formula  space group  theory  remark  excess enthalpy over a mechanical mixture of P31m Ga3Sc2AlN6 and P31m Ga3Sc2AlP6 [meV per atom]
AlSc2Ga3P5N  P31m  DFT (LDA)  doubtful: it includes the strain energy of another functional's geometry  139.7